{"compound": "Ge1 S3 Se3 Sn2", "space_group": "#156", "method": "rVV10", "remark": "without LO-TO splitting", "ω_max(Γ) [cm-1]": 310}
{"compound": "BaCa2Mg", "space_group": "Fm-3m", "method": "PET-OMat-S (machine-learned potential)", "remark": "without LO-TO splitting", "ω_max(Γ) [cm-1]": 137}